S-site N (NS) in famatinite Cu₃SbS₄ (space group I-42m, no. 121) (with 6.25% nitrogen) was studied in DFT (r2SCAN), where its lattice constant a equals 5.314 Å, its lattice constant c equals 10.65 Å, its mean distance from the doped site to its 4 nearest neighbours equals 1.974 Å and its change in volume per atom equals -2.939 %.

Within hybrid DFT (HSE06), Pb-site Sc (ScPb) in K₂PbO₃ (space group Cmc2₁, no. 36) (1/6 substitution) is found to have a lattice constant a of 10.68 Å, a lattice constant b of 6.983 Å, a lattice constant c of 5.971 Å, a mean distance from the doped site to its 5 nearest neighbours of 2.076 Å and a change in volume per atom of -0.798 %.

Measurements on Ti3AlC (Pm-3m) find a = 4.15 Å (ordered fcc). Within DFT (r2SCAN), P-Ti₃AlC is found to have a lattice constant a of 4.167 Å.

MgMn₂P₂O₈F₂ (space group P-1, no. 2) was studied in DFT (r2SCAN), where its lattice constant a equals 5.075 Å, its lattice constant b equals 5.324 Å and its lattice constant c equals 7.199 Å.

Cl substituting for Se (site 1 of 3) in Cd3Hg2Se5 (space group Imm2) (10% Cl) was studied in DFT (r2SCAN), where its lattice constant a equals 4.380 Å, its lattice constant b equals 21.96 Å, its lattice constant c equals 6.201 Å, its mean distance from the doped site to its 4 nearest neighbours equals 2.919 Å and its change in volume per atom equals 2.420 %.

Within DFT (r2SCAN), HfSe (space group P63/mmc) is found to have a lattice constant a of 3.451 Å and a lattice constant c of 7.445 Å.

Within DFT-PBEsol, ordered Mg₀.₅Zn₀.₅S (space group P3m1, no. 156) is found to have a lattice constant a of 3.892 Å, a lattice constant c of 6.363 Å, a density of 3.060 g/cm³, a mean distance to the nearest neighbour of 2.353 Å and a mean distance from Mg to its 4 nearest neighbours of 2.416 Å.

Na substituting for Rb (next to 4 Au and 2 Br) in Rb3AuBr2 (space group I4/mmm) (1 in 15) was studied in DFT (r2SCAN), where its lattice constant a equals 4.863 Å, its lattice constant c equals 20.64 Å, its mean distance from the doped site to its 6 nearest neighbours equals 3.171 Å and its change in volume per atom equals -2.649 %.